Calculated properties

When the reaction Ta(CH3)2Cl* → Ta(CH3)Cl* + CH3* on Si-terminated TaSi2(10-12) is calculated with optB88-vdW//rev-vdW-DF2 (remark: this method puts whole depositions too far uphill; the surface itself rearranges), the reaction energy relative to isolated adsorbed species, without coadsorbate interactions is -0.56 eV. We ran optB88-vdW//r²SCAN+rVV10 on the reaction Hthd → thd* + H* (by O-H scission; Hthd = 2,2,6,6-tetramethyl-3,5-heptanedione (enol)) on bare Ru(0001) (1.57 nm² cell) (remark: not checked against measurements) and found that its reaction energy from the separated reactants to the adsorbed products, with the surface annealed is -2.35 eV. We ran optB88-vdW//rev-vdW-DF2 on the reaction SiH2CH2CHCH2* → CH2CHCH2* + SiH2* on Co/Si-terminated CoSi2(110) (remark: not checked against measurements) and found that its reaction energy relative to isolated adsorbed species, without coadsorbate interactions is 0.59 eV. We ran optB88-vdW//rev-vdW-DF2 on the reaction Ti(CH3CH(CH2)CH3)(N(CH3)2)2Cl* → Ti(N(CH3)2)2Cl* + CH3CH(CH2)CH3* on Al-terminated γ-TiAl(110) (remark: this method puts whole depositions too far uphill) and found that its reaction energy relative to isolated adsorbed species, without coadsorbate interactions is -0.31 eV. When the reaction O-H* + Hf(MeCp)2Me2 → O-Hf(MeCp)2Me* + CH4 (Hf(MeCp)2Me2 = dimethylbis(methylcyclopentadienyl)hafnium) at a full inhibitor layer of acetic acid (bound by AcOH + OH* → C2H3O2* + H2O; 6.7 per nm²), less one molecule per cell, on a-HfO2 with a surface OH coverage of 6.7 per nm² (simulation cell cross-section 1.19 nm²) is calculated with rev-vdW-DF2//r²SCAN+rVV10 (remark: not checked against measurements; a surface atom is drawn up, over an unknown barrier; one patch of a glass that a learned potential made), the reaction energy to the adsorbed products, relative to the separated reactants is -1.55 eV and the ΔE, separated reactants → separated products is -1.47 eV. We ran RPBE//r²SCAN+rVV10 on the etch step (*Si)2GeF2 → the surface without it + GeF2(g) (GeF2 leaving; once the site has reacted with 1 F2; Ge in place of the reacting Si atom) on Si(100)-(2×1), with one F on each dimer atom (1.18 nm² cell) (remark: not checked against measurements) and found that its energy change of the surface reaction up to the adsorbed products, without desorption is 1.26 eV. We ran r²SCAN+rVV10 on the reaction MoCl5 → MoCl4* + Cl* at a full inhibitor layer of butanethiol (bound by BuSH → C4H9S* + ½ H2; 6.1 per nm²), less one molecule per cell, on bare Cu(111) surface (simulation cell cross-section 1.48 nm²) (remark: not checked against measurements; includes a rearrangement of the surface; the inhibitors move aside, over an unknown barrier) and found that its reaction energy to the adsorbed products, relative to the separated reactants is -2.09 eV. When MoOI2(ads) → MoOI(ads) + I(ads) on Mo(110) at an O precoverage of 10.7 nm⁻² (cell cross-section 1.12 nm^2) is calculated with optB88-vdW//rev-vdW-DF2 (remark: this method puts whole depositions too far uphill; the layer rearranges into a higher form than its reference, and a lower one may exist; an adsorbed state may be short-lived; the layer has a lower arrangement that the search missed), the reaction energy relative to isolated adsorbed species, without coadsorbate interactions is -0.46 eV. When the reaction O-H* + Hf(MeCp)2Me(OMe) → O-Hf(MeCp)2Me* + MeOH (Hf(MeCp)2Me(OMe) = methoxo(methyl)bis(methylcyclopentadienyl)hafnium) on methylated amorphous SiO2 (a model of SiOCH), with 2.8 Si-CH3 and 1.4 OH per nm² (1.45 nm² cell) is calculated with HSE06-D3(BJ)//r²SCAN+rVV10 (remark: not checked against measurements; one patch of a glass that a learned potential made; the slab may have a lower form), the reaction energy to the adsorbed products, relative to the separated reactants is -0.83 eV, the ΔE, separated reactants → separated products is -0.72 eV, the reaction energy from the separated reactants to the separated products, with the surface annealed is -1.05 eV and the product desorption energy is 0.11 eV. We ran RPBE//rev-vdW-DF2 on the elementary step SiF3* → SiF2* + F* on the Si-terminated (011) surface of IrSi (axes b < a < c) (remark: not checked against measurements) and found that its reaction energy relative to isolated adsorbed species, without coadsorbate interactions is -0.51 eV. When the surface reaction AlH(CH3)2* + TiI4* ⟶ AlH(CH3)2I* + TiI3* on the Al-terminated Al3Ti(110) slab is calculated with RPBE//rev-vdW-DF2 (remark: this method puts whole depositions too far uphill; a bond is so stretched that an adsorbate may be little more than its pieces), the reaction energy relative to isolated adsorbed species, without coadsorbate interactions is -0.05 eV. When the reaction COOH* → CO* + OH* on Rh(111) is calculated with r²SCAN+rVV10//rev-vdW-DF2 (remark: not checked against measurements; the slab's lower magnetic state isn't used), the reaction energy relative to isolated adsorbed species, without coadsorbate interactions is -0.62 eV. We ran rev-vdW-DF2 on the reaction of adsorbed TiCl4 with adsorbed H to form adsorbed TiCl3 and adsorbed HCl on the Si-terminated (111) surface of TiSi2 in the C54 structure (remark: this method puts whole depositions too far uphill) and found that its reaction energy relative to isolated adsorbed species, without coadsorbate interactions is 0.98 eV. We ran r²SCAN+rVV10 on the etch step (*Ge)2SiF2 → the surface without it + SiF2(g) (SiF2 leaving; once the site has reacted with 1 F2) on Si0.5Ge0.5(100)-(2×1), with one F on each dimer atom (initial bond lengths at one Si site: Si–F 1.58 and 1.59 Å, Si–Ge 2.37 and 2.37 Å, cell area 1.22 nm²) (remark: this method missed its lab check on desorption; one random arrangement of the alloy) and found that its reaction energy to the separated products is 2.88 eV. We ran optB88-vdW//rev-vdW-DF2 on the reaction SiBrCl3* → SiBrCl2* + Cl* on Si-terminated tetragonal WSi2(112) (remark: not checked against measurements) and found that its reaction energy relative to isolated adsorbed species, without coadsorbate interactions is -1.55 eV. When the reaction Ta(HBr)N* → TaN* + HBr* on N-terminated ε-TaN(10-11) is calculated with rev-vdW-DF2 (remark: this method puts whole depositions too far uphill), the reaction energy relative to isolated adsorbed species, without coadsorbate interactions is -0.22 eV. When the reaction MoCl4* + Si* → MoCl3* + SiCl* on Si-terminated tetragonal MoSi2(112) is calculated with rev-vdW-DF2 (remark: this method puts whole depositions too far uphill; the surface itself rearranges), the reaction energy relative to isolated adsorbed species, without coadsorbate interactions is -1.53 eV. When the reaction CHCC* → CCC* + H* on Si-terminated ZrSi2(021) (axes c < a < b) is calculated with rev-vdW-DF2 (remark: not checked against measurements), the reaction energy relative to isolated adsorbed species, without coadsorbate interactions is 0.41 eV. When the reaction Al-N + HBr → Al-Br + H-N of one molecule with one Al-N bond in amorphous-phase AlN (one bond chosen as representative, 1.87 Å long, coordination 4 N at the attacked Al and 3 Al at the leaving N, angles to the bond at that N 110° and 114°) is calculated with r²SCAN+rVV10 (remark: this method missed its lab check on reaction energies; a learned potential made the glass; other bonds change too; the search is unsure in glasses with a metal; the molecule falls apart with no barrier; the attacked bond doesn't fully break), the energy of reaction from the separated gas molecule and glass, negative when energetically favored is 3.39 eV. When the surface reaction SiHN(C(CH3)(NCH(CH3)2))(CH(CH3)2)(ads) → iPr-amd(ads) + SiH(ads) on Co(0001) (iPr-amd: N,N'-diisopropylacetamidinate) is calculated with optB88-vdW//rev-vdW-DF2 (remark: not checked against measurements), the reaction energy relative to isolated adsorbed species, without coadsorbate interactions is -0.07 eV. When the reaction COH* → OH* + C* on Si-terminated NiSi2(111) is calculated with r²SCAN+rVV10//rev-vdW-DF2 (remark: not checked against measurements), the reaction energy relative to isolated adsorbed species, without coadsorbate interactions is -0.81 eV. When the reaction Mg-O + H2O → Mg-OH + H-O of one molecule with one Mg-O bond in amorphous-phase MgSiO3 (lowest-lying among such bonds considered) is calculated with r²SCAN on r²SCAN+rVV10 geometries (remark: the same calculation in r2SCAN+rVV10 missed its lab check on reaction energies; a learned potential made the glass; the search is unsure in glasses with a metal; the attacked bond doesn't fully break), the energy of reaction from the separated gas molecule and glass, negative when energetically favored is -0.93 eV. When the H-transfer step from adsorbed NH2 to the Ir(111) surface, NH2* → NH* + H* is calculated with rev-vdW-DF2 (remark: not checked against measurements), the reaction energy relative to isolated adsorbed species, without coadsorbate interactions is -0.21 eV. We ran optB88-vdW//rev-vdW-DF2 on decomposition of adsorbed CHOH to adsorbed CH and adsorbed OH on Al/Co-terminated CoAl(110) (remark: not checked against measurements) and found that its reaction energy relative to isolated adsorbed species, without coadsorbate interactions is -1.24 eV. We ran optB88-vdW//rev-vdW-DF2 on decomposition of adsorbed Ti(CH3)Cl to adsorbed TiCl and adsorbed CH3 on N/Ti-terminated TiN(100) (remark: this method puts whole depositions too far uphill) and found that its reaction energy relative to isolated adsorbed species, without coadsorbate interactions is 1.40 eV. We ran r²SCAN+rVV10//rev-vdW-DF2 on the reaction NbCp(CO)3* → NbCp(CO)2* + CO* on Si-terminated NbSi2(10-12) (remark: this method puts whole depositions too far uphill; the surface itself rearranges) and found that its reaction energy relative to isolated adsorbed species, without coadsorbate interactions is -0.75 eV. When the H2O* + I* → HI* + OH* step on the (110) surface of NiAl with mixed Al/Ni termination is calculated with rev-vdW-DF2 (remark: not checked against measurements), the reaction energy relative to isolated adsorbed species, without coadsorbate interactions is 1.07 eV. We ran optB88-vdW//rev-vdW-DF2 on the reaction CHC* → CH* + C* on Si-terminated HfSi(210) (axes b < c < a) (remark: not checked against measurements; the surface itself rearranges) and found that its reaction energy relative to isolated adsorbed species, without coadsorbate interactions is 0.37 eV. We ran rev-vdW-DF2//r²SCAN+rVV10 on the reaction C6H6O3P* + H* → PhPO3H2 at a full inhibitor layer of phenylphosphonic acid (bound by PhPO3H2 + OH* → PC6H6O3* + H2O; 3.6 per nm²) on a-Al2O3 with a surface OH coverage of 7.2 per nm² (simulation cell cross-section 1.11 nm²) (remark: r2SCAN+rVV10 missed its lab check on layers' densities and losses; one patch of a glass that a learned potential made; other bonds change too; the slab has a lower form) and found that its reaction energy with products adsorbed is 1.51 eV, its reaction energy to the separated products is 3.84 eV and its product desorption energy is 2.33 eV. We ran r²SCAN+rVV10//rev-vdW-DF2 on the reaction WF* + H* → W* + HF* on W(110) (remark: this method puts whole depositions too far uphill) and found that its reaction energy relative to isolated adsorbed species, without coadsorbate interactions is 2.46 eV. When the reaction Al(MeCp)I* → Al(MeCp)* + I* on Al/Sc-terminated Al3Sc(111) is calculated with optB88-vdW//rev-vdW-DF2 (remark: this method puts whole depositions too far uphill; an adsorbate has partly split), the reaction energy relative to isolated adsorbed species, without coadsorbate interactions is -0.17 eV. When decomposition of adsorbed Ir(CH3)F5 to adsorbed IrF5 and adsorbed CH3 on Al/Ir-terminated IrAl(110) is calculated with r²SCAN+rVV10//rev-vdW-DF2 (remark: this method puts whole depositions too far uphill), the reaction energy relative to isolated adsorbed species, without coadsorbate interactions is -1.13 eV.